DFT results

Crystal, System, Method, Remark, Result
clean TiN(100), "tricarbonyl(trimethylenemethane)ruthenium adsorbed on a full inhibitor layer of pinacolborane (bound by HBpin → HBpin*; 2.2 per nm²), 1.78 nm² cell", r²SCAN+rVV10, -, minimum O(molecule)–H(inhibitor) distance 2.52 Å; z-position of the precursor Ru relative to the top heavy atom of the undisturbed layer 2.8 Å; q_Bader of the adsorbed molecule -0.03 e
bare W(110), "tricarbonyl(cycloheptatriene)molybdenum adsorbed on a full inhibitor layer of butylphosphonic acid (bound by BuPO3H2 → PC4H10O3* + ½ H2; 5.4 per nm²), less one molecule per cell,, 1.48 nm² cell", r²SCAN+rVV10, the reference layer relaxed to a lower form, minimum O(molecule)–H(inhibitor) distance 2.42 Å; z-position of the precursor Mo relative to the top heavy atom of the undisturbed layer 1.9 Å; q_Bader of the adsorbed molecule -0.32 e
clean ruthenium (0001) surface, "tetraisopropoxohafnium adsorbed on a full inhibitor layer of (dimethylamino)trimethylsilane (bound by SiMe3(NMe2) → SiC5H14N* + ½ H2; 1.9 per nm²), 1.57 nm² cell", r²SCAN+rVV10, -, minimum O(molecule)–H(inhibitor) distance 2.47 Å
clean platinum (111) surface, "MoO2Cl2 adsorbed on a full inhibitor layer of butylphosphonic acid (bound by BuPO3H2 → PC4H10O3* + ½ H2; 4.8 per nm²), 1.67 nm² cell", r²SCAN+rVV10, -, minimum O(molecule)–H(inhibitor) distance 1.61 Å; minimum Mo(molecule)–O(inhibitor) distance 2.15 Å; z-position of the precursor Mo relative to the top heavy atom of the undisturbed layer 1.2 Å; q_Bader of the adsorbed molecule -0.07 e
"OH-terminated disordered RuO2 layer on Ru(0001) at 3.8 OH/nm², modelling native ruthenium oxide", "tricarbonyl(trimethylenemethane)ruthenium adsorbed on a full inhibitor layer of butylphosphonic acid (bound by BuPO3H2 + OH* → PC4H10O3* + H2O; 3.8 per nm²), less one molecule per cell,, 1.57 nm² cell", r²SCAN+rVV10, one patch of a glass that a learned potential made; the reference layer relaxed to a lower form, minimum O(molecule)–H(inhibitor) distance 2.55 Å; z-position of the precursor Ru relative to the top heavy atom of the undisturbed layer 0.4 Å; q_Bader of the adsorbed molecule -0.01 e
a-HfO2 slab with 6.7 surface OH per nm², "(cyclopentadienyl)trimethoxohafnium adsorbed on a full inhibitor layer of acetylacetone (enol) (bound by Hacac + OH* → C5H7O2* + H2O; 3.3 per nm²), 1.19 nm² cell", r²SCAN+rVV10, one patch of a glass that a learned potential made, minimum O(molecule)–H(inhibitor) distance 2.41 Å; z-position of the precursor Hf relative to the top heavy atom of the undisturbed layer 1.9 Å; q_Bader of the adsorbed molecule 0.00 e
bare Cu(110), "MoO2Cl2 adsorbed on a full inhibitor layer of butanethiol (bound by BuSH → C4H9S* + ½ H2; 5.6 per nm²), 1.08 nm² cell", r²SCAN+rVV10, -, minimum O(molecule)–H(inhibitor) distance 2.52 Å; z-position of the precursor Mo relative to the top heavy atom of the undisturbed layer 2.9 Å; q_Bader of the adsorbed molecule -0.25 e
bare Mo(110), "dicarbonyl(methylcyclopentadienyl)(nitrosyl)molybdenum adsorbed on a full inhibitor layer of aniline (bound by aniline → C6H6N* + ½ H2; 2.6 per nm²), 1.54 nm² cell", r²SCAN+rVV10, -, minimum O(molecule)–H(inhibitor) distance 2.22 Å; z-position of the precursor Mo relative to the top heavy atom of the undisturbed layer 3.7 Å; q_Bader of the adsorbed molecule -0.03 e